SrPt4P6 (space group C2/c, no. 15), Y-on-Sr substitution (Y_Sr), 1 in 4 | r²SCAN | substitutional energy 0.03 eV
NbVO5 (space group Pnma, no. 62), Mn-on-vanadium substitution (Mn_V), 1 in 4 | HSE | substitutional energy 5.39 eV
NbPt9Zn2 (space group P4/mmm, no. 123), Li-on-Zn substitution (Li_Zn), 1 in 4 | r²SCAN | substitutional energy -0.10 eV
Ca2CdBi2 (space group Cmc21), In substituting for Cd, 1 in 6 | SevenNet-l3i5 (machine-learned potential) | substitutional energy 0.13 eV
KClF6 (space group R-3, no. 148), S-on-Cl substitution (S_Cl), 1 in 4 | GGA-PBEsol (remark: doubtful: the cell's symmetry or starting geometry may have kept it from a lower structure) | substitutional energy -5.29 eV
Fe3CoPtNi3 (space group P4mm), Cu substituting for Ni (next to 4 Fe, 4 Ni and 4 Pt), 1 in 12 | GGA-PBEsol | substitutional energy 0.18 eV
HfTa3C3 (space group R3m, no. 160), Ti-on-Ta substitution (Ti_Ta) (site 3 of 3), 1 in 12 | HSE | substitutional energy -0.04 eV
L12 PtNi3 (space group Pm-3m, no. 221), As-on-Pt substitution (As_Pt), 1 in 8 | SevenNet-0 (machine-learned potential) | substitutional energy -0.82 eV
ZrTiSe4 (space group P2/m, no. 10), Ge-on-Se substitution (Ge_Se) (next to 2 Ti and 1 Zr), 1 in 16 | rVV10 | substitutional energy 2.66 eV
fluorite-type platinum dialuminide, Sn-on-Pt substitution (Sn_Pt), 1 in 16 | GGA-PBEsol (remark: doubtful) | substitutional energy 2.58 eV
Sr4YSe5 (space group I4/m, no. 87), Te-on-Se substitution (Te_Se) (next to 4 Sr and 2 Y), 1 in 15 | r²SCAN | substitutional energy 0.88 eV
FeGaGe (space group Fddd, no. 70), Si-on-Ge substitution (Si_Ge), 1 in 12 | MACE-MPA-0 (machine-learned potential) | substitutional energy -0.26 eV
GaAl3Sb4 (space group Pm, no. 6), Pb-on-Ga substitution (Pb_Ga), 1 in 4 | r2SCAN+rVV10+SOC (remark: doubtful: it includes the strain energy of another functional's geometry) | substitutional energy 1.26 eV
In5GaP6 (space group P1, no. 1), Si-on-P substitution (Si_P) (site 2 of 3), 1 in 18 | GGA-PBEsol | substitutional energy 1.62 eV
MgIn2Ga2 (space group P4/mbm), Tl substituting for In, 1 in 12 | GGA-PBEsol | substitutional energy 0.15 eV
TiNbGe (space group P4/nmm), Mg substituting for Ti, 1 in 8 | r2SCAN+rVV10 (remark: doubtful: it includes the strain energy of another functional's geometry) | substitutional energy 1.73 eV
PbSnSSe (space group Cm, no. 8), As-on-Se substitution (As_Se) (next to 2 Pb and 3 Sn), 1 in 6 | LDA | substitutional energy 1.39 eV
beta-yttrium disilicate (space group C2/m, no. 12), Pt-on-Si substitution (Pt_Si), 1 in 6 | r2SCAN-L (remark: doubtful: it includes the strain energy of another functional's geometry) | substitutional energy 10.17 eV
YScInN3 (space group C2, no. 5), Cd-on-In substitution (Cd_In) (site 1 of 2), 1 in 6 | LDA (remark: doubtful: it includes the strain energy of another functional's geometry) | substitutional energy 1.62 eV
D022 tantalum trialuminide, Li-on-Al substitution (Li_Al) (site 1 of 2), 1 in 27 | HSE | substitutional energy 0.87 eV
Ca2Pt3NiGe4 (space group C222, no. 21), Pb-on-Ge substitution (Pb_Ge) (site 2 of 3), 1 in 12 | PET-OMat-S (machine-learned potential) | substitutional energy 1.15 eV
A15 Ta3Au (space group Pm-3n, no. 223), As-on-Au substitution (As_Au), 1 in 8 | r²SCAN | substitutional energy -0.75 eV
CoSb2-type iridium pernitride, Ta-on-Ir substitution (Ta_Ir), 1 in 12 | rev-vdW-DF2 (remark: doubtful: it includes the strain energy of another functional's geometry) | substitutional energy -2.11 eV
SnGeSe2 (space group P3m1), Bi substituting for Ge (site 2 of 3), 1 in 9 | LAK (remark: doubtful: it includes the strain energy of another functional's geometry) | substitutional energy 0.48 eV
Ti6N (space group P-31m, no. 162), C-on-N substitution (C_N), 1 in 4 | N12 (remark: doubtful: it includes the strain energy of another functional's geometry) | substitutional energy 2.10 eV
ZrIrNiAl (space group F-43m, no. 216), Tl-on-Al substitution (Tl_Al), 1 in 8 | PET-OMat-S (machine-learned potential) | substitutional energy 2.12 eV
Mg2La (space group P6_3/mmc, no. 194), Pb-on-Mg substitution (Pb_Mg) (site 1 of 2), 1 in 24 | r2SCAN+SOC (remark: doubtful: it includes the strain energy of another functional's geometry) | substitutional energy -1.15 eV
KInP2S7 (space group C2, no. 5), Ge-on-P substitution (Ge_P), 1 in 6 | SevenNet-l3i5 (machine-learned potential) | substitutional energy 0.27 eV
In3Ga2AsSb4 (space group P1, no. 1), Mg-on-In substitution (Mg_In) (next to 1 As and 3 Sb), 1 in 9 | r²SCAN (remark: doubtful) | substitutional energy -0.04 eV
pyrochlore La2Ir2O7, S-on-O substitution (S_O) (next to 4 La), 1 in 28 | HSE (remark: doubtful: the cell isn't fully relaxed) | substitutional energy 6.51 eV
Rb2CrH5 (space group P4/mmm), Co substituting for Cr, 1 in 4 | rev-vdW-DF2 (remark: not the ground state; doubtful: it includes the strain energy of another functional's geometry) | substitutional energy -0.30 eV
RbTlS (space group P3m1, no. 156), I-on-S substitution (I_S), 1 in 9 | HSE (remark: doubtful) | substitutional energy 0.64 eV